{"formula": "Ca adatom on the Si-terminated (0001) surface of R-3m CaSi2", "case": "bulk-truncated surface, most stable termination", "xc": "RPBE + transition-state theory with r2SCAN vibrations", "remark": "the same calculation in r2SCAN missed its lab check on pure metals' adatoms; this ideal face wouldn't be stable in equilibrium", "log10 of the defect's own diffusion coefficient in cm²/s at 300 °C": -5.7}
{"formula": "the gas-phase dissociative electron attachment e⁻ + SnCl(NH2)3 → Sn(NH2)3⁻ + Cl", "xc": "PBE0-D3(BJ)//ωB97X-D3(BJ)", "remark": "not checked against measurements", "thermochemical threshold energy at 0 K [eV]": 1.99}
{"formula": "polar orthorhombic (Pca21) Hf0.5Zr0.5O2 with Gd on 3.12% of the cation sites and Ta on 3.12% of the cation sites", "case": "stress-free, one quasi-random Hf15Zr15GdTaO64 cell, uniform polarization reversal with the polar and spacer layers swapping roles", "xc": "r2SCAN", "remark": "not checked against measurements", "energy of the reversed state relative to the start, with the dopants left in place [meV per formula unit]": 0.0, "spontaneous polarization (half the charge switched along c) [μC/cm²]": 51.3}
{"formula": "amorphous SiO2 with 4.1 F per nm²", "case": "(cyclopentadienyl)tris(dimethylamido)hafnium adsorbed, 1.45 nm² cell", "xc": "HSE06-D3(BJ)//r2SCAN+rVV10", "remark": "not checked against measurements; one patch of a glass that a learned potential made; the slab has a lower form", "molecular adsorption energy (negative if bound) [eV]": -0.90}
{"formula": "amorphous indium gallium oxide with an atomic In:Ga ratio of 3:1", "case": "O atom (neighbours In at 2.00 Å (which has 5 O), In at 2.07 Å (5 O), In at 2.10 Å (6 O)), no defects, quench #2", "xc": "r2SCAN ΔSCF", "remark": "not checked against measurements; a learned potential made the glass", "core-level O 1s binding-energy shift (relative to its element's mean in the defect-free film) [eV]": -0.18}
{"formula": "Y2Ni2In", "sg": "Cmmm, No. 65", "case": "r2SCAN cell and atomic positions, with b > a > c", "xc": "r2SCAN + SOC", "product ρλ of resistivity and mean free path (constant mean free path, along a) [×10⁻¹⁶ Ω m²]": 10.3, "product ρλ of resistivity and mean free path (constant mean free path, along b) [×10⁻¹⁶ Ω m²]": 32.9, "product ρλ of resistivity and mean free path (constant mean free path, along c) [×10⁻¹⁶ Ω m²]": 12.7, "product ρλ of resistivity and mean free path (constant mean free path, from the conductivity's mean over directions) [×10⁻¹⁶ Ω m²]": 14.5}
{"formula": "H/Si(001)-(2×1)", "case": "reaction SiCl4(g) + H* → SiCl3* + HCl(g) (exchange with a surface group; the two bonds swap partners) at a surface Ge atom next to Si, cell cross-section 2.36 nm² parallel to the surface", "xc": "r2SCAN+rVV10", "remark": "not checked against measurements", "adsorption energy before reaction (negative if bound) [eV]": -0.29, "reaction energy (from the separated reactants to the separated products) [eV]": 0.32}
{"formula": "two-atom system of uncharged Se and Rb in free space", "case": "lowest state found, E(AB) − E(A) − E(B)", "xc": "scalar-relativistic LDA", "remark": "not checked against measurements", "interaction energy (0.7 Å apart) [eV]": 625.0, "interaction energy (0.8 Å apart) [eV]": 379.3, "interaction energy (0.9 Å apart) [eV]": 243.7, "interaction energy (1 Å apart) [eV]": 161.6, "interaction energy (1.1 Å apart) [eV]": 108.1, "interaction energy (1.2 Å apart) [eV]": 72.18}
{"formula": "polar orthorhombic hafnium oxide", "sg": "Pca21, No. 29", "case": "Hf monovacancy, charge -3, spin 1/2, about C1 symmetry, nucleus: O with 2 Hf at 2.11 to 2.12 Å and 1 O at 2.20 Å, with the most spin", "xc": "HSE06", "remark": "this charge is never the stable one; the electron may be partly the host's own", "principal ¹⁷O hyperfine value (smallest in size) [MHz]": 75.6, "principal ¹⁷O hyperfine value (middle in size) [MHz]": 77.5, "principal ¹⁷O hyperfine value (largest in size) [MHz]": -292, "core-polarization part of the isotropic ¹⁷O hyperfine coupling [MHz]": 106}
{"formula": "polar orthorhombic (Pca21) ZrO2 with Ca on 3.12% of the cation sites and compensating vacancies on 1.56% of the O sites", "case": "(001) film at -2% biaxial strain, one quasi-random Zr31CaO63 cell, uniform polarization reversal with oxygen crossing the cation planes, through Pbcm", "xc": "r2SCAN+rVV10", "volume per cation site (at the transition state) [Å³]": 32.86, "calculated band gap (at the transition state) [eV]": 3.54}
{"formula": "GaN", "sg": "P63mc", "case": "wurtzite structure, under a constant hydrostatic pressure of 4 GPa, in tension along [2-1-10], other stresses relaxed, stress and strain counted from the hydrostatic state", "xc": "RPBE", "true tensile stress (at 15% tensile strain) [GPa]": 28.8, "true tensile stress (at 17.5% tensile strain) [GPa]": 31.2, "true tensile stress (at 20% tensile strain) [GPa]": 32.9, "true tensile stress (at 22.5% tensile strain) [GPa]": 34.0, "true tensile stress (at 25% tensile strain) [GPa]": 34.3, "true tensile stress (at 27.5% tensile strain) [GPa]": 33.9}
{"formula": "indium phosphide", "sg": "F-43m, No. 216", "case": "Mg_In at the ISF on the (111) plane, defect charge of -1", "xc": "HSE06 on r2SCAN geometries (VASP)", "remark": "not checked against measurements; uncertain by about 0.005 eV from the potential step across the fault", "segregation energy (on the site nearest the fault plane, negative if bound, from the side of the polar fault on which the guest's energy is lower) [eV]": 0.010, "segregation energy (on the lowest site near the fault, negative if bound, from the side of the polar fault on which the guest's energy is lower) [eV]": -0.005}
{"formula": "gaseous YH(NHMe)2", "case": "name: hydridobis(methylamido)yttrium", "xc": "ωB97M-V//ωB97X-D3(BJ)", "Y 5s share of the extra electron's orbital in the relaxed anion [%]": 36, "Y 4d share of the extra electron's orbital in the relaxed anion [%]": 19, "share of the extra electron's orbital in the relaxed anion that lies outside the free atoms' occupied shells [%]": 38, "root-mean-square radius of the extra electron's orbital in the relaxed anion [Å]": 2.8}
{"formula": "bare W(110)", "case": "reaction [C4H10O3P]H* + Hf(NEtMe)4 → [C4H10O3P]Hf(NEtMe)3* + HNEtMe (Hf(NEtMe)4 = tetrakis(ethylmethylamido)hafnium) at a full inhibitor layer of butylphosphonic acid (bound by BuPO3H2 → PC4H10O3* + ½ H2; 5.4 per nm²), 1.48 nm² cell, gas at 10 Pa", "xc": "transition-state theory on rev-vdW-DF2//r2SCAN+rVV10", "remark": "not checked against measurements; from a constrained structure, not a true saddle; with estimated vibrations", "Arrhenius activation energy of the reaction from the adsorbed state (250 °C) [eV]": 6.03, "log10 of the rate constant of the reaction from the adsorbed state in s⁻¹ (250 °C)": -48.7, "log10 of the reaction probability per collision (250 °C)": -64.2}
{"formula": "amorphous Si2N2O functionalized with NH2 at 1.7/nm², OH at 3.4/nm² and NH at 3.4/nm²", "case": "reaction MoF6 → MoF5* + F* (opening one of the surface's Si-N bonds), cell footprint 1.18 nm²", "xc": "HSE06-D3(BJ)//r2SCAN+rVV10", "remark": "r2SCAN+rVV10 missed its lab check on barriers; a higher saddle may lie on the way; its edge-sharing tetrahedra may be unusually reactive; one patch of a glass that a learned potential made; the slab has a lower form", "transition-state energy (relative to the separated reactants) [eV]": 0.47}
{"formula": "amorphous In-Zn oxide (In:Zn = 1:2)", "case": "Zn atom (neighbours O at 1.95, 1.98 and 1.99 Å; nearest metal Zn at 2.65 Å; 2.04 Å from the defect) at an O vacancy holding one H (charge 0; as H on metal; the missing O was bonded to 1 In and 3 Zn; nearest metals Zn at 2.0 Å, Zn at 2.2 Å, Zn at 2.3 Å, In at 2.4 Å and Zn at 2.7 Å)", "xc": "HSE06 on r2SCAN geometries", "remark": "a learned potential made the glass; it may ionize in a larger cell; this form is never the stable one in HSE06", "net s spin on the atom (in its PAW sphere) [electrons]": 0.057, "net p spin on the atom (in its PAW sphere) [electrons]": 0.056, "net d spin on the atom (in its PAW sphere) [electrons]": 0.010}